Relaxed structures from a DFT study of these cases:
- N on Si's site with added H near the interface of nitrided SiO2 on Si(001)
- N on Si's site near the interface of nitrided SiO2 on Si(001)

They can include metastable forms and reference structures, such as a clean host or a free molecule. Learned potentials proposed many of the starting structures, and made any amorphous part.

A periodic cell (H5N10O79Si168, net moment 1 μB), relaxed in r2SCAN:
262
Lattice="12.1738 0 0 0 12.1738 0 0.1774 0.0424 29.7856" pbc="T T T"
O 0.773 5.743 0.156
O 4.869 9.805 0.192
O 7.221 2.56 0.324
Si 10.698 11.698 0.342
Si 1.616 0.262 0.379
Si 8.77 3.02 0.568
Si 4.057 5.34 0.589
Si 10.784 7.845 0.611
Si 6.365 10.338 0.625
Si 5.788 1.886 0.694
O 1.302 3.378 0.66
Si 8.505 6.96 0.744
Si 3.418 9.239 0.742
Si 0.09 6.303 1.582
Si 9.801 1.233 1.749
Si 1.421 2.178 1.768
Si 10.949 9.848 1.818
Si 8.624 4.927 1.905
Si 3.759 7.247 1.905
Si 7.363 8.616 1.911
Si 6.111 0.008 2.026
Si 4.878 3.628 1.954
Si 2.424 10.907 1.978
Si 11.652 1.808 3.122
Si 10.571 5.395 3.109
Si 8.04 0.588 3.239
Si 6.776 4.281 3.249
Si 1.843 6.696 3.163
Si 5.574 7.885 3.25
Si 3.085 2.935 3.28
Si 9.176 9.258 3.262
Si 0.6 10.273 3.259
Si 4.242 11.614 3.32
Si 9.861 7.287 4.447
Si 7.429 2.429 4.599
Si 11.066 3.607 4.556
Si 2.419 4.818 4.551
Si 6.162 6.08 4.619
Si 1.259 8.471 4.593
Si 4.914 9.727 4.574
Si 0.044 12.168 4.554
Si 3.703 1.216 4.719
Si 8.594 11.005 4.685
Si 4.281 5.461 5.896
Si 8.04 6.697 5.888
Si 11.611 7.863 5.912
Si 3.099 9.096 5.923
Si 1.837 0.588 5.989
Si 5.585 1.837 5.968
Si 9.276 3.017 5.984
Si 0.643 4.182 5.998
Si 6.728 10.359 5.954
Si 10.446 11.584 5.996
Si 4.924 3.671 7.288
Si 8.614 4.882 7.285
Si 0.051 6.061 7.292
Si 3.707 7.28 7.284
Si 7.393 8.522 7.271
Si 11.031 9.697 7.272
Si 2.489 10.915 7.282
Si 6.139 12.179 7.324
Si 9.902 1.196 7.43
Si 1.223 2.353 7.428
Si 7.979 0.623 8.648
Si 3.097 3.053 8.65
Si 6.75 4.306 8.634
Si 1.886 6.667 8.642
Si 5.548 7.914 8.622
Si 9.207 9.152 8.644
Si 0.711 10.186 8.583
Si 4.287 11.571 8.648
Si 10.415 5.495 8.664
Si 11.684 1.683 8.991
Si 3.532 1.186 9.982
Si 7.313 2.453 9.974
Si 11.01 3.69 10.043
Si 2.499 4.878 10.033
Si 6.153 6.126 10.024
Si 9.808 7.336 10.025
Si 1.303 8.471 10.028
Si 4.959 9.755 9.986
Si 8.738 11.033 9.99
N 12.097 0.468 10.309
Si 1.514 0.645 11.214
Si 10.699 11.827 11.188
Si 5.425 1.839 11.282
Si 9.139 3.129 11.339
Si 6.825 10.398 11.309
Si 0.654 4.33 11.399
Si 4.315 5.559 11.398
Si 7.975 6.751 11.394
Si 11.623 7.972 11.394
Si 3.107 9.161 11.375
Si 6.069 0.029 12.607
Si 9.84 1.306 12.609
Si 11.07 9.915 12.637
Si 2.309 11.007 12.63
Si 1.266 2.469 12.697
Si 4.964 3.688 12.665
Si 7.354 8.597 12.726
Si 8.569 4.915 12.751
Si 12.212 6.146 12.764
Si 3.71 7.391 12.815
Si 7.951 0.686 13.82
Si 4.198 11.604 13.945
Si 3.163 3.071 13.991
Si 9.205 9.282 13.999
Si 11.62 1.877 14.055
Si 6.75 4.278 14.098
Si 10.406 5.466 14.124
Si 1.829 6.772 14.142
Si 5.568 8.017 14.172
Si 0.61 10.389 14.18
Si 3.74 1.248 15.347
Si 7.413 2.39 15.332
Si 2.517 4.868 15.346
Si 9.798 7.382 15.319
Si 8.53 11.169 15.275
Si 12.175 0.09 15.513
Si 11.029 3.626 15.507
Si 6.158 6.083 15.476
Si 4.912 9.928 15.489
Si 1.173 8.56 15.588
Si 5.75 1.303 16.576
Si 6.607 11.244 16.646
Si 10.106 0.037 16.681
Si 1.855 0.949 16.724
Si 9.355 2.45 16.668
Si 0.88 3.906 16.701
Si 4.165 5.855 16.711
Si 7.937 7.027 16.674
Si 3.175 8.928 16.79
Si 11.373 8.105 16.873
H 10.794 9.475 16.948
O 3.701 7.394 17.011
O 7.217 8.52 16.986
O 1.392 2.44 17.265
H 5.566 1.86 17.944
O 0.739 4.927 17.963
O 2.318 12.187 17.995
O 8.996 3.245 18.103
O 4.214 5.199 18.21
N 9.947 11.369 18.228
N 7.166 10.829 18.319
N 3.005 9.527 18.434
O 0.407 10.509 18.381
Si 7.026 9.125 18.495
Si 1.947 10.832 18.812
Si 8.413 6.707 18.981
O 5.56 8.75 19.024
Si 8.453 11.687 19.075
Si 11.185 7.487 19.23
Si 11.183 10.603 19.197
O 8.175 1.115 19.277
O 8.129 8.301 19.376
Si 8.362 2.717 19.502
Si 0.838 5.25 19.541
O 7.146 5.853 19.497
Si 4.06 8.77 19.6
Si 3.799 5.625 19.727
N 9.942 6.224 19.66
O 0.42 6.817 19.729
O 6.889 3.309 19.884
O 3.688 7.227 19.934
N 10.953 9.039 20.04
O 2.337 5.005 20.088
O 11.874 4.361 20.279
O 1.962 11.07 20.41
O 11.314 11.722 20.386
Si 6.545 4.766 20.524
O 8.734 11.16 20.59
Si 10.356 4.814 20.692
O 4.949 4.972 20.667
N 9.38 3.315 20.79
O 4.037 9.648 20.968
Si 10.056 11.683 21.411
Si 2.903 10.598 21.639
Si 10.714 9.027 21.778
O 7.345 5.037 21.912
O 9.79 0.905 22.081
O 10.491 5.348 22.241
O 9.407 8.194 22.237
Si 9.291 2.413 22.303
O 3.466 11.951 22.316
O 10.453 10.507 22.419
O 12.016 8.483 22.579
O 2.142 9.719 22.749
O 7.83 2.252 23.033
O 5.842 0.503 23.096
O 10.375 3.012 23.327
Si 7.054 5.643 23.383
Si 10.995 4.487 23.526
O 5.46 5.495 23.477
Si 4.304 0.316 23.574
O 0.43 4.427 23.605
O 7.428 7.21 23.563
Si 0.931 9.107 23.606
Si 8.737 8.165 23.724
Si 6.986 1.231 23.992
O 2.905 5.226 24.009
O 3.853 1.77 24.17
O 8.38 9.646 24.308
O 7.814 4.763 24.515
O 7.931 0.08 24.572
Si 4.379 5.417 24.645
O 1.413 7.902 24.571
O 0.361 10.264 24.569
Si 1.576 4.631 24.717
H 9.671 7.534 24.651
O 4.155 11.39 24.756
O 10.387 5.028 24.919
O 10.286 11.434 25.104
O 6.188 1.954 25.247
Si 8.728 10.99 25.161
Si 4.63 2.453 25.452
O 4.662 4.075 25.511
O 4.529 6.784 25.497
O 1.878 3.288 25.559
Si 8.984 4.626 25.635
Si 11.662 10.902 25.754
O 1.1 5.649 25.855
Si 0.89 7.222 25.946
O 5.361 9.382 25.906
O 11.493 7.43 26.224
Si 4.361 10.647 26.16
O 9.059 3.129 26.253
Si 5.264 7.852 26.472
O 0.356 12.04 26.499
O 2.982 10.002 26.738
O 8.35 10.753 26.715
O 8.711 5.64 26.842
O 6.739 7.35 26.824
N 3.773 2.034 26.912
O 11.265 9.865 26.924
Si 2.289 2.922 27.086
O 1.688 7.783 27.219
O 9.216 8.183 27.269
Si 10.815 8.385 27.333
O 4.862 11.741 27.264
O 10.797 1.475 27.487
Si 8.151 6.991 27.497
Si 9.393 2.253 27.587
O 1.152 2.009 27.745
Si 2.863 8.725 27.742
Si 12.243 0.83 27.772
H 7.264 1.335 27.784
O 4.287 7.935 27.766
N 8.229 1.036 27.854
Si 4.208 0.835 28.063
O 2.344 4.23 28.066
Si 8.434 11.537 28.131
O 9.531 3.295 28.84
O 11.351 8.056 28.809
O 9.856 11.314 28.906
O 2.943 0.391 28.977
O 5.335 1.47 29.037
O 7.288 10.842 29.04
O 7.956 6.754 29.071
H 5.146 5.586 29.217
O 2.56 9.151 29.258
N 0.211 0.088 29.354
Si 2.111 4.668 29.628

A periodic cell (H5N10O79Si168, charge +1), relaxed in r2SCAN:
262
Lattice="12.1738 0 0 0 12.1738 0 0.1774 0.0424 29.7856" pbc="T T T"
O 0.751 5.786 0.158
O 4.86 9.848 0.189
O 7.214 2.61 0.343
Si 10.697 11.731 0.337
Si 1.611 0.299 0.371
Si 8.766 3.064 0.572
Si 4.03 5.397 0.578
Si 10.757 7.897 0.607
Si 6.357 10.372 0.622
Si 5.78 1.921 0.68
O 1.285 3.429 0.667
Si 8.475 7.008 0.745
Si 3.408 9.286 0.732
Si 0.074 6.366 1.574
Si 9.792 1.269 1.744
Si 1.412 2.218 1.758
Si 10.936 9.89 1.825
Si 4.851 3.67 1.921
Si 8.614 4.984 1.912
Si 3.746 7.303 1.903
Si 7.332 8.655 1.935
Si 6.1 0.043 2.021
Si 2.414 10.949 1.976
Si 11.642 1.853 3.109
Si 10.559 5.486 3.122
Si 8.029 0.623 3.229
Si 6.735 4.341 3.213
Si 1.826 6.782 3.153
Si 3.076 2.976 3.27
Si 5.528 7.946 3.285
Si 9.161 9.3 3.263
Si 0.592 10.317 3.257
Si 4.232 11.65 3.316
Si 0.032 0.042 4.542
Si 7.369 2.479 4.542
Si 11.053 3.668 4.521
Si 2.434 4.897 4.498
Si 9.868 7.375 4.506
Si 6.139 6.12 4.616
Si 1.247 8.536 4.62
Si 4.855 9.789 4.629
Si 3.698 1.251 4.709
Si 8.572 11.036 4.681
Si 9.204 3.126 5.883
Si 0.637 4.329 5.911
Si 4.262 5.507 5.903
Si 8.016 6.743 5.881
Si 1.829 0.623 5.973
Si 5.573 1.868 5.968
Si 11.621 8.004 5.997
Si 3.025 9.185 6.016
Si 6.715 10.389 5.957
Si 10.436 11.617 5.974
Si 6.144 0.028 7.323
Si 9.762 1.263 7.273
Si 1.293 2.498 7.279
Si 4.907 3.698 7.29
Si 8.58 4.922 7.272
Si 0.051 6.14 7.296
Si 3.685 7.324 7.299
Si 7.37 8.543 7.27
Si 11.058 9.854 7.419
Si 2.393 11.021 7.422
Si 11.532 2.123 8.493
Si 6.74 4.309 8.635
Si 10.396 5.541 8.624
Si 5.541 7.918 8.632
Si 9.187 9.147 8.64
Si 7.982 0.621 8.663
Si 3.089 3.082 8.672
Si 1.866 6.745 8.668
Si 4.311 11.583 8.655
Si 0.607 10.553 8.97
Si 3.546 1.175 9.984
Si 7.309 2.445 9.97
Si 10.989 3.742 10.049
Si 2.492 4.92 10.037
Si 6.151 6.12 10.03
Si 9.805 7.341 10.041
Si 4.957 9.747 10.001
Si 8.733 10.998 9.998
Si 1.278 8.553 10.074
N 0.174 11.856 10.223
Si 1.598 0.394 11.201
Si 10.774 11.577 11.179
Si 5.441 1.804 11.292
Si 9.151 3.062 11.329
Si 6.83 10.356 11.322
Si 0.68 4.264 11.388
Si 4.329 5.523 11.411
Si 7.983 6.708 11.399
Si 11.634 7.902 11.426
Si 3.137 9.103 11.412
Si 9.953 1.207 12.518
Si 1.244 2.324 12.607
Si 6.099 12.162 12.615
Si 4.974 3.642 12.667
Si 8.589 4.858 12.747
Si 7.363 8.545 12.741
Si 11.05 9.782 12.728
Si 2.403 10.913 12.72
Si 12.224 6.06 12.775
Si 3.729 7.329 12.841
Si 8.039 0.606 13.76
Si 3.149 2.974 13.936
Si 11.649 1.799 14.043
Si 4.268 11.541 14.002
Si 6.771 4.22 14.093
Si 10.418 5.397 14.134
Si 9.193 9.186 14.063
Si 1.84 6.703 14.152
Si 5.588 7.956 14.195
Si 0.635 10.315 14.204
Si 3.763 1.204 15.35
Si 7.475 2.316 15.276
Si 2.527 4.777 15.323
Si 8.551 11.116 15.278
Si 9.805 7.291 15.358
Si 12.202 0.025 15.519
Si 11.055 3.551 15.493
Si 6.181 6.015 15.489
Si 4.952 9.86 15.529
Si 1.186 8.487 15.607
Si 5.796 1.271 16.543
Si 1.882 0.892 16.729
Si 9.381 2.389 16.662
Si 0.898 3.843 16.703
Si 4.178 5.774 16.703
Si 7.943 6.962 16.709
Si 6.629 11.205 16.656
Si 10.13 12.157 16.684
Si 3.192 8.856 16.801
Si 11.384 8.054 16.887
H 10.806 9.426 16.924
O 3.708 7.314 16.989
O 7.241 8.468 16.992
O 1.408 2.378 17.271
H 5.659 1.879 17.893
O 0.752 4.875 17.951
O 2.351 12.12 17.985
O 9.009 3.199 18.083
O 4.22 5.13 18.203
N 9.967 11.323 18.228
N 7.191 10.791 18.318
N 3.013 9.457 18.439
O 0.421 10.464 18.376
Si 7.043 9.087 18.498
Si 1.964 10.772 18.811
Si 8.419 6.674 19.011
O 5.573 8.718 19.018
Si 8.475 11.651 19.078
Si 11.198 7.455 19.243
Si 11.204 10.567 19.206
O 8.198 1.079 19.266
O 8.145 8.272 19.388
Si 8.381 2.683 19.494
Si 0.849 5.208 19.533
O 7.152 5.828 19.534
Si 4.079 8.719 19.61
Si 3.813 5.566 19.723
N 9.955 6.195 19.665
O 0.437 6.777 19.716
O 6.908 3.275 19.876
O 3.721 7.17 19.927
O 2.346 4.96 20.078
N 10.974 9.007 20.05
O 11.883 4.326 20.272
O 1.977 11.02 20.406
O 11.332 11.697 20.383
Si 6.553 4.719 20.539
O 8.756 11.132 20.593
Si 10.368 4.783 20.692
O 4.954 4.907 20.665
N 9.393 3.287 20.782
O 4.048 9.602 20.973
Si 10.076 11.664 21.413
Si 2.921 10.565 21.641
Si 10.733 9.007 21.791
O 7.337 4.987 21.936
O 9.802 0.887 22.079
O 10.492 5.328 22.234
O 9.423 8.18 22.247
Si 9.298 2.394 22.303
O 3.477 11.93 22.301
O 10.476 10.491 22.423
O 12.034 8.469 22.594
O 2.162 9.701 22.762
O 7.835 2.24 23.027
O 5.837 0.505 23.087
O 10.372 2.999 23.332
Si 7.039 5.641 23.387
Si 10.983 4.478 23.53
O 5.441 5.528 23.468
O 7.43 7.206 23.545
Si 4.299 0.315 23.562
O 0.417 4.43 23.616
Si 0.942 9.108 23.62
Si 8.738 8.159 23.727
Si 6.98 1.229 23.985
O 2.888 5.247 24.011
O 3.843 1.768 24.159
O 8.386 9.643 24.312
O 7.778 4.774 24.541
O 7.917 0.076 24.571
Si 4.365 5.433 24.639
O 1.416 7.917 24.604
O 0.368 10.283 24.562
Si 1.565 4.644 24.722
H 9.657 7.525 24.666
O 4.146 11.398 24.752
O 10.362 5.032 24.912
O 10.283 11.448 25.09
O 6.18 1.958 25.237
Si 8.727 10.994 25.156
Si 4.622 2.46 25.435
O 4.654 4.082 25.489
O 4.513 6.788 25.511
O 1.876 3.301 25.561
Si 8.964 4.642 25.643
Si 11.66 10.921 25.74
O 1.086 5.654 25.868
O 5.349 9.391 25.907
Si 0.882 7.227 25.967
O 11.484 7.436 26.242
Si 4.349 10.656 26.155
O 9.042 3.146 26.265
Si 5.251 7.863 26.475
O 0.344 12.063 26.494
O 2.968 10.011 26.731
O 8.355 10.772 26.716
O 6.727 7.361 26.822
N 3.772 2.052 26.906
O 8.708 5.658 26.855
O 11.26 9.884 26.909
Si 2.289 2.94 27.085
O 1.677 7.784 27.246
O 9.203 8.206 27.272
Si 10.802 8.41 27.328
O 4.85 11.75 27.263
O 10.793 1.504 27.5
Si 8.14 7.012 27.496
Si 9.386 2.277 27.595
Si 2.852 8.741 27.742
Si 12.239 0.854 27.765
H 7.261 1.348 27.767
O 1.155 2.026 27.752
O 4.279 7.955 27.775
N 8.226 1.057 27.871
Si 4.21 0.854 28.053
O 2.337 4.251 28.069
Si 8.436 11.556 28.128
O 9.526 3.326 28.848
O 11.333 8.108 28.814
O 9.858 11.337 28.908
O 2.951 0.421 28.986
O 5.345 1.487 29.024
O 7.296 10.857 29.045
O 7.934 6.793 29.075
H 5.129 5.649 29.216
O 2.55 9.189 29.255
N 0.21 0.114 29.353
Si 2.09 4.712 29.619

A periodic cell (H5N10O79Si168, net moment 1 μB), relaxed in r2SCAN:
262
Lattice="12.1738 0 0 0 12.1738 0 0.1774 0.0424 29.7856" pbc="T T T"
O 0.759 5.767 0.171
O 4.861 9.83 0.19
O 7.216 2.593 0.336
Si 10.695 11.72 0.346
Si 1.612 0.286 0.383
Si 8.767 3.049 0.58
Si 4.04 5.375 0.595
Si 10.766 7.876 0.618
Si 6.358 10.358 0.628
Si 5.782 1.911 0.692
O 1.292 3.401 0.661
Si 3.412 9.265 0.745
Si 8.485 6.989 0.755
Si 0.076 6.339 1.593
Si 9.795 1.257 1.753
Si 1.413 2.202 1.771
Si 10.94 9.874 1.827
Si 4.864 3.656 1.945
Si 8.62 4.964 1.923
Si 3.746 7.282 1.918
Si 7.338 8.639 1.933
Si 6.103 0.03 2.024
Si 2.415 10.931 1.981
Si 11.645 1.838 3.125
Si 10.565 5.449 3.14
Si 8.03 0.613 3.237
Si 6.755 4.313 3.242
Si 1.83 6.744 3.176
Si 3.077 2.965 3.279
Si 5.54 7.925 3.287
Si 9.164 9.282 3.267
Si 0.592 10.302 3.267
Si 4.234 11.639 3.32
Si 2.417 4.858 4.538
Si 9.867 7.35 4.498
Si 0.035 0.023 4.558
Si 7.409 2.46 4.583
Si 11.06 3.642 4.557
Si 6.148 6.104 4.628
Si 1.245 8.513 4.622
Si 4.864 9.771 4.622
Si 3.703 1.242 4.712
Si 8.576 11.024 4.68
Si 4.265 5.493 5.906
Si 8.031 6.715 5.894
Si 1.839 0.625 5.98
Si 5.579 1.859 5.968
Si 9.252 3.048 5.958
Si 0.645 4.24 5.982
Si 11.617 7.955 5.99
Si 3.037 9.166 6.002
Si 6.718 10.377 5.957
Si 10.425 11.605 5.985
Si 6.144 0.021 7.32
Si 4.913 3.691 7.29
Si 8.609 4.894 7.283
Si 0.046 6.101 7.303
Si 3.683 7.313 7.297
Si 7.378 8.53 7.268
Si 9.872 1.225 7.379
Si 1.23 2.407 7.382
Si 11.05 9.815 7.38
Si 2.403 11.003 7.388
Si 7.992 0.611 8.646
Si 6.752 4.303 8.632
Si 5.54 7.919 8.626
Si 9.193 9.132 8.642
Si 4.299 11.593 8.648
Si 3.083 3.084 8.653
Si 10.428 5.455 8.662
Si 1.851 6.764 8.664
Si 11.701 1.628 8.852
Si 0.582 10.582 8.871
Si 3.58 1.21 9.982
Si 7.336 2.444 9.965
Si 11.045 3.606 10.009
Si 2.484 4.929 10.028
Si 6.152 6.121 10.021
Si 9.812 7.305 10.02
Si 1.248 8.608 10.044
Si 4.939 9.754 9.987
Si 8.692 10.986 9.991
N 0.066 12.163 10.009
Si 10.691 11.645 11.136
Si 1.619 0.52 11.169
Si 5.465 1.83 11.285
Si 9.175 3.085 11.317
Si 6.801 10.363 11.315
Si 0.664 4.282 11.377
Si 4.321 5.543 11.396
Si 7.982 6.72 11.387
Si 11.62 7.931 11.401
Si 3.109 9.134 11.387
Si 9.916 1.228 12.526
Si 1.265 2.379 12.621
Si 6.089 12.18 12.608
Si 4.974 3.667 12.658
Si 8.589 4.873 12.73
Si 7.357 8.56 12.726
Si 11.05 9.838 12.668
Si 2.364 10.968 12.661
Si 12.219 6.092 12.75
Si 3.716 7.359 12.816
Si 8.015 0.632 13.77
Si 3.158 3.014 13.946
Si 11.644 1.82 14.021
Si 9.197 9.225 14.026
Si 4.236 11.573 13.969
Si 6.77 4.246 14.082
Si 10.414 5.426 14.115
Si 1.832 6.73 14.133
Si 5.576 7.981 14.174
Si 0.621 10.353 14.169
Si 3.756 1.226 15.341
Si 7.455 2.345 15.281
Si 2.523 4.816 15.32
Si 9.8 7.326 15.331
Si 8.544 11.134 15.269
Si 12.193 0.051 15.503
Si 11.048 3.574 15.473
Si 6.172 6.044 15.472
Si 4.935 9.89 15.5
Si 1.18 8.523 15.579
Si 5.782 1.286 16.542
Si 9.374 2.413 16.649
Si 6.621 11.223 16.64
Si 1.873 0.917 16.715
Si 0.889 3.867 16.686
Si 4.171 5.81 16.692
Si 7.939 6.989 16.685
Si 10.122 12.179 16.671
Si 3.185 8.888 16.784
Si 11.378 8.081 16.867
H 10.798 9.451 16.925
O 3.702 7.349 16.992
O 7.231 8.49 16.985
O 1.399 2.404 17.26
H 5.634 1.873 17.901
O 0.735 4.892 17.944
O 2.337 12.151 17.983
O 9.012 3.216 18.08
O 4.222 5.161 18.194
N 9.962 11.347 18.222
N 7.182 10.81 18.312
N 3.01 9.488 18.428
O 0.417 10.484 18.375
Si 7.037 9.107 18.49
Si 1.96 10.8 18.803
Si 8.417 6.692 18.99
O 5.57 8.736 19.02
Si 8.468 11.669 19.067
Si 11.194 7.472 19.225
Si 11.197 10.584 19.196
O 8.19 1.097 19.268
O 8.14 8.289 19.377
Si 8.377 2.7 19.486
Si 0.842 5.226 19.521
O 7.151 5.847 19.521
Si 4.071 8.741 19.596
Si 3.809 5.591 19.71
N 9.951 6.21 19.657
O 0.431 6.795 19.708
O 6.905 3.295 19.868
O 3.709 7.194 19.921
N 10.966 9.022 20.041
O 2.342 4.979 20.065
O 11.881 4.345 20.271
O 1.975 11.045 20.401
O 11.327 11.708 20.38
Si 6.55 4.741 20.526
O 8.747 11.147 20.584
Si 10.364 4.8 20.686
O 4.951 4.934 20.656
N 9.388 3.302 20.779
O 4.039 9.617 20.966
Si 10.068 11.674 21.405
Si 2.912 10.578 21.635
Si 10.723 9.017 21.779
O 7.335 5.003 21.925
O 9.797 0.897 22.073
O 10.492 5.338 22.233
O 9.413 8.19 22.239
Si 9.293 2.404 22.296
O 3.473 11.934 22.308
O 10.463 10.5 22.416
O 12.021 8.477 22.588
O 2.147 9.711 22.751
O 7.831 2.243 23.025
O 5.838 0.502 23.092
O 10.37 3.006 23.325
Si 7.044 5.64 23.383
Si 10.986 4.483 23.526
O 5.446 5.518 23.47
Si 4.3 0.312 23.569
O 0.42 4.429 23.613
O 7.431 7.206 23.551
Si 0.933 9.111 23.613
Si 8.737 8.163 23.724
Si 6.982 1.23 23.987
O 2.893 5.243 24.011
O 3.845 1.765 24.165
O 8.382 9.645 24.312
O 7.79 4.767 24.53
O 7.923 0.079 24.571
Si 4.37 5.429 24.641
O 1.411 7.913 24.589
O 0.364 10.277 24.567
Si 1.568 4.642 24.721
H 9.665 7.531 24.656
O 4.149 11.392 24.756
O 10.368 5.03 24.912
O 10.283 11.439 25.095
O 6.181 1.958 25.238
Si 8.726 10.993 25.161
Si 4.622 2.457 25.444
O 4.656 4.08 25.493
O 4.521 6.788 25.505
O 1.878 3.301 25.563
Si 8.969 4.635 25.641
Si 11.659 10.914 25.75
O 1.088 5.657 25.861
O 5.354 9.389 25.913
Si 0.882 7.23 25.959
O 11.485 7.436 26.236
Si 4.354 10.655 26.164
O 9.048 3.141 26.264
Si 5.256 7.859 26.478
O 0.345 12.055 26.499
O 2.974 10.01 26.741
O 8.353 10.768 26.717
O 8.706 5.654 26.847
O 6.731 7.357 26.827
N 3.771 2.049 26.91
O 11.261 9.876 26.918
Si 2.287 2.938 27.091
O 1.68 7.788 27.233
O 9.206 8.198 27.27
Si 10.805 8.399 27.336
O 4.854 11.753 27.265
O 10.791 1.494 27.494
Si 8.144 7.004 27.502
Si 9.386 2.269 27.599
O 1.149 2.023 27.745
Si 2.855 8.735 27.748
Si 12.238 0.847 27.773
H 7.258 1.347 27.801
O 4.279 7.945 27.772
N 8.224 1.05 27.869
Si 4.207 0.852 28.064
O 2.337 4.247 28.073
Si 8.434 11.549 28.135
O 9.525 3.316 28.85
O 11.336 8.081 28.817
O 9.857 11.329 28.908
O 2.944 0.415 28.984
O 5.34 1.487 29.032
O 7.29 10.849 29.044
O 7.947 6.775 29.077
H 5.128 5.63 29.224
O 2.553 9.169 29.262
N 0.209 0.107 29.356
Si 2.098 4.695 29.633
